r²SCAN gives rhombohedral Ir2ZrIn in R-3m, No. 166 a formation energy of -0.6 eV/atom.